{"formula": "gaseous RuF3(OH)⁻", "case": "quartet, anion of: trifluoro(hydroxo)ruthenium", "xc": "ωB97X-D3(BJ)", "highest Hirshfeld spin population on one F atom": 0.13, "Hirshfeld spin population on the hydroxo ligand": 0.16}
{"formula": "isolated system of one neutral chlorine atom and one neutral selenium atom", "case": "lowest electronic state found, spin-unrestricted", "xc": "scalar-relativistic r2SCAN", "expectation value of S² (0.5 Å apart)": 8.75, "expectation value of S² (0.6 Å apart)": 3.76, "expectation value of S² (0.7 Å apart)": 3.76, "expectation value of S² (0.8 Å apart)": 3.76, "expectation value of S² (0.9 Å apart)": 0.76, "expectation value of S² (1 Å apart)": 0.76}
{"formula": "S at the (11-23)[1-100] symmetric tilt grain boundary in hcp Ru", "case": "most stable site, one solute atom per 0.83 nm²", "xc": "DFT-r2SCAN", "shortest S-Ru distance from the solute [Å]": 2.38, "Bader charge of the S solute [e]": -0.58, "Voronoi volume of the S solute [Å³]": 14.1}
{"formula": "amorphous In2O3", "case": "O atom (bonded to 4 In; 3.00 Å from the defect) at interstitial H (charge +1; as a hydroxyl; nearest metals In at 2.7 Å, In at 2.7 Å, In at 2.8 Å, In at 3.1 Å and In at 3.3 Å)", "xc": "HSE06 on r2SCAN geometries", "remark": "such values missed their lab check; a learned potential made the glass; includes a lasting rearrangement of the glass", "quadrupole coupling C_Q of ¹⁷O [MHz]": -3.32}
{"formula": "cubic BAs", "sg": "F-43m", "case": "interstitial H", "xc": "DFT-HSE06", "remark": "not checked against measurements", "highest stable charge [e]": 1, "lowest stable charge [e]": -1}
{"formula": "amorphous indium gallium oxide with an atomic In:Ga ratio of 3:1", "case": "Ga atom (bonded to 5 O; 3.35 Å from the defect) at an O vacancy (charge 0; the missing O was bonded to 3 In and 1 Ga; nearest metals Ga at 1.5 Å, In at 1.8 Å, In at 2.4 Å, In at 3.3 Å and Ga at 3.3 Å)", "xc": "LAK on r2SCAN geometries", "remark": "such values missed their lab check; a learned potential made the glass", "quadrupole coupling C_Q of ⁷¹Ga [MHz]": 13.9}
{"formula": "gas-phase reaction PH2Et → PH3 + C2H4", "xc": "CCSD(T)//PBE0-D3(BJ)", "remark": "not checked against measurements", "activation enthalpy at 298 K (one step) [kJ/mol]": 291.0}
{"formula": "aqueous oxidation of the Si-Ge bond of SiH-Ge at a corner of a ten-atom cage cut from silicon and capped with H, as on a (111) face, with Si elsewhere (a cluster model of SiGe) by H2O2", "case": "3 further explicit waters, etchant at 1 mol/L, multistep oxidation", "xc": "LC-ωPBE-D3(BJ)/SMD//B3LYP-D4", "remark": "this method missed its lab check", "Gibbs energy of the reactant complex relative to the separated reactants (25 °C) [kJ/mol]": 27.9, "Gibbs energy of the intermediate relative to the separated reactants (adduct, 25 °C) [kJ/mol]": 109.6, "Gibbs energy of the second transition state relative to the separated reactants (Ge-O forms, Si-Ge breaks, O-O breaks and H transfer, 25 °C) [kJ/mol]": 165.8, "Gibbs energy of the product complex relative to the separated reactants (25 °C) [kJ/mol]": -368.3}
{"formula": "amorphous Si3N4 with 4.3 NH2 and 4.3 NH per nm²", "case": "reaction N-H* + Hf(MeCp)2Me2 → N-Hf(MeCp)2Me* + CH4 (Hf(MeCp)2Me2 = dimethylbis(methylcyclopentadienyl)hafnium) at a full inhibitor layer of acetylacetone (enol) (bound by Hacac + NH2* → C5H7O2* + NH3; 3.4 per nm²), 1.16 nm² cell", "xc": "ωB97M-V//r2SCAN+rVV10", "remark": "not checked against measurements; from a constrained structure, not a true saddle; its edge-sharing tetrahedra may be unusually reactive; one patch of a glass that a learned potential made; the slab has a lower form", "transition-state energy (relative to the separated reactants) [eV]": 7.76, "activation barrier (from the adsorbed state) [eV]": 8.64, "shift of the transition-state energy by the inhibitor (inhibited less uninhibited surface, each at its best site) [eV]": 7.56}
{"formula": "polar orthorhombic (Pca21) HfO2 with Ca on 6.25% of the cation sites and Mo on 6.25% of the cation sites", "case": "stress-free, one quasi-random Hf28Ca2Mo2O64 cell, single domain, axis 1 the long one and 3 along the polarization as counted from fluorite", "xc": "DFT (LDA)", "remark": "not checked against measurements", "piezoelectric constant d33 [pm/V]": -2.7, "piezoelectric constant d31 [pm/V]": -2.5, "piezoelectric constant d32 [pm/V]": -1.8, "piezoelectric constant d15 [pm/V]": -1.9, "piezoelectric constant d24 [pm/V]": 8.7, "piezoelectric constant d33,f of a clamped film (along c) [pm/V]": -4.19}
{"formula": "GaInO4Zn", "sg": "P2/m, #10", "case": "complex formed by a tin-on-indium substitution and a zinc antisite on the gallium site, Ga and Zn ordered in rows, charge +1, spin 1/2, on the In site with 6 O at a mean 2.19 Å, about Cs symmetry, nucleus: Zn with 4 O at 1.97 Å, part of the defect, 2.52 Å from the atom with the most spin", "xc": "DFT-HSE06", "remark": "the isotropic part lacks core polarization", "isotropic ⁶⁷Zn hyperfine coupling a [MHz]": -19.1, "axial ⁶⁷Zn hyperfine coupling b (A∥ = a + 2b) [MHz]": 2.04}
{"formula": "adsorbed WOCl2 on W(110)", "xc": "rev-vdW-DF2", "remark": "some starts fell apart, so it may be short-lived", "shortest bond from adsorbate W to surface W [Å]": 2.49, "shortest bond from adsorbate Cl to surface W [Å]": 2.52, "shortest bond from adsorbate O to surface W [Å]": 2.10, "longest W-Cl bond length within the adsorbate [Å]": 2.40, "W-O bond length within the adsorbate [Å]": 1.90}
{"formula": "gaseous SiCpMe", "case": "name: (cyclopentadienyl)(methyl)silicon", "xc": "ωB97M-V//ωB97X-D3(BJ)", "Si 3p share of the extra electron's orbital in the rearranged anion [%]": 90, "C 2p share of the extra electron's orbital in the rearranged anion [%]": 4, "H 1s share of the extra electron's orbital in the rearranged anion [%]": 4, "root-mean-square radius of the extra electron's orbital in the rearranged anion [Å]": 2.1}
{"formula": "sulfur at the Σ9 (221)[1-10] symmetric tilt grain boundary in fcc iridium", "case": "substituting on the most compressed Ir site, one solute atom per 0.89 nm²", "xc": "DFT-r2SCAN", "remark": "this method missed its lab check", "segregation energy from a substitutional site in bulk Ir (negative if bound) [eV]": -0.21}
{"formula": "P substituting for Si at the coincidence interface of tetragonal MoSi2(110) with Si-terminated 3C-SiC(111)", "case": "substituting for Si 1.0 Å from the interface plane, one solute atom per 0.71 nm², matched at 4:9 surface cells, rotated by 0.1°, SiC strained by -2% and -2.3%", "xc": "DFT-r2SCAN", "remark": "not checked against measurements; an idealized interface, with no sites tried inside the SiC", "segregation energy from a substitutional site in bulk MoSi2 (negative if bound) [eV]": -0.69}
{"formula": "interstitial H in amorphous In-Ga-Zn oxide (In:Ga:Zn = 3:2:1)", "case": "mean over samples", "xc": "r2SCAN + transition-state theory", "remark": "a learned potential made the glass; the activation energy is too high, to judge by measurements", "log10 of the defect's diffusivity in cm²/s (at 100 °C, Fermi level at the conduction band minimum, with trapping at charge -1)": -16.8, "log10 of the defect's diffusivity in cm²/s (at 200 °C, Fermi level at the conduction band minimum, with trapping at charge -1)": -13.5, "log10 of the defect's diffusivity in cm²/s (at 300 °C, Fermi level at the conduction band minimum, with trapping at charge -1)": -11.4, "log10 of the defect's diffusivity in cm²/s (at 400 °C, Fermi level at the conduction band minimum, with trapping at charge -1)": -10.0}
{"formula": "dissociation of adsorbed SiF2N(CH3)2 into SiFN(CH3)2* and F* on Si-terminated t-MoSi2(112) (tetragonal)", "xc": "RPBE//rev-vdW-DF2", "activation barrier from the adsorbed reactant [eV]": 0.65}
{"formula": "A-La2O3", "case": "complex formed by a nitrogen-on-oxygen substitution and a lanthanum vacancy defect, charge +1, spin 1/2, on the O site with 4 La at a mean 2.39 Å, about C1 symmetry, nucleus: La with 7 O at 2.35 to 2.68 Å and 1 N at 3.24 Å, 3.24 Å from the atom with the most spin", "xc": "DD-PBE0 on HSE06 geometries", "net spin on the atom (in its Voronoi cell) [electrons]": 0.004}
{"formula": "amorphous SiO_x (x = 1.75) in a supercell of composition Si40O70", "case": "reaction Si-O + HF → Si-F + H-O of one molecule with one Si-O bond, at one 1.62 Å bond picked as typical, with the attacked Si bonded to 4 O, and the leaving O to 2 Si at an angle of 135° to the bond", "xc": "PBE0-D3(BJ) on r2SCAN+rVV10 geometries", "remark": "the glass is a bond-switching model; the attacked bond doesn't fully break", "computed gap of the cell at Γ (in the product) [eV]": 6.76}
{"formula": "amorphous In-Ga-Zn-O (In:Ga:Zn = 3:1:2)", "case": "O atom (bonded to 1 Ga and 2 Zn at 1.86 to 1.94 Å), defect-free, quenched sample 5", "xc": "r2SCAN with semicore states", "remark": "such values missed their lab check; a learned potential made the glass", "quadrupole coupling C_Q of ¹⁷O [MHz]": 5.07}
{"formula": "amorphous Al2O3 surface with an F coverage of 7.2 nm⁻²", "case": "ligand transfer F* + SiHCl(CH3)2 → H* + SiFCl(CH3)2, which hands H to a top Al atom (originally bonded to 2 O and 2 F), 1.11 nm² cell", "xc": "transition-state theory on HSE06-D3(BJ)//r2SCAN+rVV10", "remark": "r2SCAN+rVV10 missed its lab check on barriers; one patch of a glass that a learned potential made; the barrier may be largely the molecule's release from another site; the surface is metastable, as it has a lower form", "log10 of the rate of crossing the barrier in s⁻¹ (from the gas at 1 Torr, per free site, 150 °C)": -4.1, "log10 of the rate of crossing the barrier in s⁻¹ (from the gas at 1 Torr, per free site, 250 °C)": -3.3, "log10 of the rate of crossing the barrier in s⁻¹ (from the gas at 1 Torr, per free site, 350 °C)": -2.7, "log10 of the rate constant of crossing the barrier in s⁻¹ (from the adsorbed state, 150 °C)": -2.1, "log10 of the rate constant of crossing the barrier in s⁻¹ (from the adsorbed state, 250 °C)": 0.6, "log10 of the rate constant of crossing the barrier in s⁻¹ (from the adsorbed state, 350 °C)": 2.5}
{"formula": "amorphous HfO2 with 6.7 OH per nm²", "case": "tricarbonyl(trimethylenemethane)ruthenium adsorbed on a full inhibitor layer of acetic acid (bound by AcOH + OH* → C2H3O2* + H2O; 6.7 per nm²), less one molecule per cell,, 1.19 nm² cell", "xc": "transition-state theory on r2SCAN+rVV10", "remark": "not checked against measurements; one patch of a glass that a learned potential made; with estimated vibrations", "log10 of the rate constant of molecular desorption in s⁻¹ (150 °C)": 12.7}
{"formula": "isolated system of one neutral gallium atom and one neutral osmium atom", "case": "lowest electronic state found, classical scattering by the repulsive part of the potential, by centre-of-mass energy", "xc": "scalar-relativistic CCSD(T)", "remark": "not checked against measurements; less sure, as one determinant describes the pair poorly", "momentum-transfer cross section (at 100 eV) [Å²]": 4.54}
{"formula": "reaction MoCl2(CO)2(g) → MoCl2(CO)(g) + CO(g)", "xc": "ωB97M-V//ωB97X-D3(BJ)", "remark": "not checked against measurements; a ground state's spin is unsure", "bond dissociation energy at 0 K [eV]": 1.56}